[HSE06 ΔSCF on r2SCAN+rVV10 geometries] hydroxylated (-111) facet of m-HfO2 bearing 2.3 terminal and 2.3 bridging OH groups plus 2.3 adsorbed H2O per nm², N atom (bonded to 2 C and Hf; N-C 1.45 Å, N-Hf 2.07 Å; one of 2 alike) of intact adsorbed Hf(NMe2)4, 0.76 nm⁻² coverage (remark: its lab check passed, but had no case like this; at best metastable, as a reacted form is lower; a bond of the surface opens): N 1s core-level binding energy (CLBE, from the surface's pre-adsorption vacuum level, aligned to one measured peak) = 402.21 eV
[r2SCAN ΔSCF on r2SCAN+rVV10 geometries] hydroxylated (0001) surface of wurtzite ZnO with 5.6 bridging OH groups per nm², N atom (in H3N2; bonded to H and N, and to 2 Zn of the surface) of the adsorbed product of the step OH* + N2H4 → NHNH2* + H2O, 0.92 nm⁻² coverage (remark: the slab has an unscreened polarization field; the slab's own field lowers the top's lines by roughly 0.2 eV against the substrate's; the product may have lower forms): N 1s core-level binding energy (CLBE, from the surface's pre-adsorption vacuum level, aligned to one measured peak) = 402.11 eV
[r2SCAN ΔSCF on r2SCAN+rVV10 geometries] clean Cu(111), N atom (bonded to 2 C and Sb) of intact adsorbed Sb(NMe2)3, 1.14 nm⁻² coverage (remark: its lab check passed, but had no case like this): N 1s binding energy (referenced to the Fermi level, calibrated to one measured line) = 397.54 eV
[HSE06 ΔSCF on r2SCAN+rVV10 geometries] (101) facet of SiO2 in the α-cristobalite phase capped with 4.9 F per nm², N atom (bonded to 2 C and Si) of intact adsorbed SiMe2(NMe2)2, 0.61 nm⁻² coverage (remark: its lab check passed, but had no case like this): N 1s core-level binding energy (CLBE, from the surface's pre-adsorption vacuum level, aligned to one measured peak) = 404.92 eV